Calculated properties

Within PBEsol, the band of the O-H stretch of weakly hydrogen-bonded OH bonded to two La (one mode per cell) at the reacting site before the step O-H* + MoO2Cl2 → O-MoO2Cl* + HCl on hydroxyl-covered (0001) facet of hexagonal-phase La₂O₃ (10.0 OH/nm²) (1.2 nm² cell) (remark: not checked against measurements; one of several forms of this termination) is found to have an infrared intensity (per cell, field normal to the surface) of 0.1 km/mol.

Within rev-vdW-DF2, the band of the bend of OH bonded to Si (mixed with the motion of the slab's own bonds; the lower in wavenumber of 2 such; one mode per cell) at the reacting site before the step O-H* + SiHCl3 → O-SiHCl2* + HCl on a-SiO₂ with 4.1 surface OH sites per nm² (1.5 nm² cell) (remark: not checked against measurements; one small patch, and a learned potential made the glass; less sure, as it couples to atoms that were held) is found to have an infrared intensity (per cell, field normal to the surface) of 20 km/mol.

The band of the symmetric Si-N stretch of N bonded to Hf and two Si (one mode per cell) at the reacting site after the step N-HfCl(NH2)2* + NH3 → N-Hf(NH2)3* + HCl (earlier: HfCl4 binds at N-H and loses Cl as HCl, then NH3 replaces the grafted group's Cl with NH2, releasing HCl (twice)) on β-Si₃N₄(0001) with 6.0 NH₂/nm² and 6.0 NH/nm² (1.5 nm² cell) was studied in PBEsol (remark: not checked against measurements; the product may have lower forms; less sure, as it couples to atoms that were held; rough, from few k-points), where its infrared intensity (per cell, summed over both in-plane directions) equals 300 km/mol.

The band of the rock of SiH3 bonded to Si (mixed with the motion of the slab's own bonds; 4 modes per cell) at the reacting site after the step Si2H6(g) → SiH3* + SiH3* (at two neighbouring top atoms (bare Si and bare Si)) on otherwise hydrogen-terminated Si(111) surface (1.2 nm² cell) was studied in r2SCAN+rVV10 (remark: not checked against measurements; the product may have lower forms), where its infrared intensity (per cell, field normal to the surface) equals 0.0 km/mol.